{"compound": "B2 GdCu", "method": "r²SCAN", "unscreened plasma energy of free electrons [eV]": 4.73, "lowest plasmon [eV]": 12.36, "plasmonic quality −ε1/ε2 at 633 nm": 0.47, "sunlight absorbed by an opaque piece [%]": 42, "daylight through a 10 nm film [%]": 45, "mean interband ε2 from 800 to 2500 nm": 30}
{"compound": "KNd(NH2)4", "space_group": "C2/c", "method": "r²SCAN", "distance to the next valence band [eV]": 0.02}
{"compound": "rhombohedral Na2BiInBr6", "space_group": "R3", "method": "r2SCAN shifted to the HSE06 gap+SOC", "refractive index at 589 nm (across c)": 2.56, "refractive index at 589 nm (along c)": 2.59}
{"compound": "monoclinic MnTe2S6", "space_group": "C2/m", "method": "r2SCAN+rVV10 shifted to the HSE06 gap", "refractive index at long wavelengths": 4.14, "electronic permittivity": 17.2, "refractive index at 589 nm": 3.73, "birefringence at long wavelengths": 1.201, "birefringence at 589 nm": 0.714, "onset of direct absorption at 1 per μm [eV]": 0.56}
{"compound": "rhombohedral Sc3C2", "space_group": "R-3m", "method": "r2SCAN+rVV10", "formation energy [eV per atom]": -0.6}
{"compound": "orthorhombic Y4ScAg3", "space_group": "Pmmm", "method": "r²SCAN", "bulk modulus [GPa]": 61}
{"compound": "monoclinic Zr4PSe5", "space_group": "C2/m", "method": "r²SCAN", "formation energy [eV per atom]": -1.6}
{"compound": "monoclinic Na5HfAs3", "space_group": "P2_1/c", "method": "r²SCAN", "electron density of states mass [m_e]": 8.7, "effective density of conduction states at 300 K [per cm³]": 6.4e+20, "distance to the next conduction band [eV]": 0.00, "hole mass [m_e]": 1.5, "hole density of states mass [m_e]": 2.5, "effective density of valence states at 300 K [per cm³]": 9.6e+19}
{"compound": "tetragonal ZnInGaTe4", "space_group": "I-4", "method": "HSE", "calculated band gap [eV]": 1.8}
{"compound": "orthorhombic Nb3O7F", "space_group": "Pnma", "method": "r²SCAN", "electron mass (along c) [m_e]": 0.40, "electron mass (along b) [m_e]": 1.2, "electron mass (along a) [m_e]": 7.0}
{"compound": "monoclinic RbTl2TaCl8", "space_group": "P2/m", "method": "r2SCAN+rVV10", "electrons per atom (filled shells, Cl 3p)": 5.4, "band centre from the valence band top (filled shells, Cl 3p) [eV]": -2.60}
{"compound": "Y5RuRh4", "space_group": "P4/mmm", "method": "r²SCAN", "absorption of a small sphere in water (400 to 700 nm) [μm²/μm³]": 22, "absorption of a small sphere in water (700 to 1350 nm) [μm²/μm³]": 6.4}
{"compound": "monoclinic W2Mo8Cr", "space_group": "C2/m", "method": "r²SCAN", "elastic constant (C44) [GPa]": 108, "elastic constant (C55) [GPa]": 117, "elastic constant (C66) [GPa]": 109, "elastic constant (C15) [GPa]": -20.6, "elastic constant (C25) [GPa]": 1.0, "elastic constant (C35) [GPa]": 18.9}
{"compound": "orthorhombic cobalt sulfate", "space_group": "Pmn2_1", "method": "r2SCAN+U", "energy above hull [meV/atom]": 38, "density [g/cm³]": 3.96, "experiment": "CoSO4 (phase not stated): density 3.71 g/cm³ (298 K)"}
{"compound": "Ba2Ac2Te5", "space_group": "Cmce", "method": "r2SCAN+rVV10", "energy above hull [meV/atom]": 0.0, "cohesive energy [eV/atom]": 4.75, "density [g/cm³]": 6.57, "formation energy with spin-orbit coupling [eV/atom]": -2.001}
{"compound": "triclinic (C8H6O4)(C4H4N2)", "space_group": "P-1", "method": "r2SCAN+rVV10", "mean electron effective mass [electron masses]": 8.60}